Compound; Space group; Case; Functional; Remark; Result
LaNiN; P42/mmc; P substituting for N, 1 in 8; DFT (r2SCAN); -; "lattice parameter along the a axis 3.760 Å; lattice parameter c 7.327 Å; average bond length at the dopant site (2 nearest neighbors) 2.030 Å; ΔV/V (per-atom volumes) 5.006 %"
In2Sc3YN6; C2, monoclinic; mercury dopant on an indium site (Hg_In) (site 1 of 2), doped with 16.7% mercury; HISS; doubtful: differences from other cells or methods may come from unequal k-meshes, smearings or other settings; "computed maximum bandgap in the neighbourhood of the Fermi energy 1.786 eV; computed energy gap between occupied and unoccupied states 0.000 eV; net spin magnetization integrated over the cell 1 μ_B; largest atomic spin magnetic moment 0.176 μ_B"
SnMg4Se2STe2; Pm, monoclinic; -; hybrid DFT (HSE06); -; median of the optical transition energies 4.563 eV
In2CaTe3S; C2, monoclinic; -; DFT-PBEsol; -; electron effective mass m* 0.28 m_0
Ni5Pd2Fe; I4/mmm, tetragonal; -; DFT (r2SCAN); -; bulk elastic modulus 203 GPa
Ag2BaSiSTe3; P1, triclinic; bismuth dopant on a tellurium site (Bi_Te) (site 3 of 3), doped with 5.56% bismuth; r2SCAN50; doubtful; "computed maximum bandgap in the neighbourhood of the Fermi energy 2.791 eV; computed energy gap between occupied and unoccupied states 2.791 eV"
LiNbO3-type magnesium titanate; -; strontium dopant on a titanium site (Sr_Ti), substitution level 1/8; PET-OMat-S+D3(BJ) (machine-learned potential); -; energy of substitution 6.63 eV
FeSrO6I; P312, trigonal; -; PBEsol+U; not the ground state; largest atomic spin magnetic moment 4.202 μ_B
Pb2AuI7; P-1; (100) surface, 8.6 Å film; PBEsol+D3(BJ); -; CBM depth below vacuum 4.82 eV
Ni4Pt4Fe5; P-1, triclinic; gallium dopant on an iron site (Ga_Fe) (next to 4 Fe, 3 Ni and 5 Pt), substitution level 1/10; DFT (r2SCAN); -; energy of substitution -0.49 eV
LiBC4N4; P-43m; Si substituting for B, 1 in 4; DFT (r2SCAN); -; energy of substitution 3.31 eV
Sn3Ge3Si10; Cm, monoclinic; gallium dopant on a germanium site (Ga_Ge) (site 1 of 3), substitution level 1/6; hybrid DFT (HSE06); doubtful: it includes the strain energy of another functional's geometry; energy of substitution 0.28 eV
Cs4Cl3Br; Pm-3m, cubic; -; DFT (r2SCAN); -; "computed maximum bandgap in the neighbourhood of the Fermi energy 5.194 eV; computed energy gap between occupied and unoccupied states 5.194 eV"
Zn3Cu2Au4; C2/m, monoclinic; (010) surface plane, 7.6-Å-thick slab; DFT-PBEsol; doubtful; electronic density of states near the Fermi level (within about 0.2 eV) 0.336 states/eV per atom
InPd; P213, cubic; (001) surface plane, 7.8-Å-thick slab; r2SCAN+D3(BJ)-ATM; -; work function Φ 4.39 eV
Cu3Ir; R-3m, rhombohedral; (11-20) surface plane, 7.8-Å-thick slab; DFT (LDA); doubtful: it includes the strain energy of another functional's geometry; surface energy 2.78 J m⁻²